Computed values

C10H10Br2N2 (space group P-1), at 4 GPa by HSE06+D3(BJ) => electron effective mass 1.66 m_e
rhombohedral Ti3MoN4 (space group R-3m), biaxially strained by +1% in the (0001) plane by DFT (r2SCAN) => computed band gap 0.0 eV
trigonal Ta4Mo2C3 (space group P3m1) by DFT-PBEsol => lowest optical phonon at the zone centre (negative if imaginary) 61.73 cm⁻¹
trigonal V2CoNi2Si4 (space group P3m1) by DFT (LDA) => magnetic moment 0.1 μB/atom